First-principles data

formula & space group & method & result \\
\hline
Cs$_{3}$Ir$_{6}$Ge$_{5}$Si & Imm2, orthorhombic & DFT (r2SCAN) & magnetic moment per atom 0.00 μB/atom \\
Zr3Ge2C2 & P-3m1 & DFT (r2SCAN) & total DOS at the Fermi energy 0.21 per eV per atom \\